Calculations on a (312)-oriented surface of vanadium diarsenide (VAs$_{2}$) (space group I4/mcm) with DFT (r2SCAN) yield a surface energy γ of 1.00 J/m2.